| Formula | Space group | Functional | Calculated bandgap energy [eV] |
|---|---|---|---|
| Pt₄Si | P4/nmm, #129 | HSEsol | 0.0 |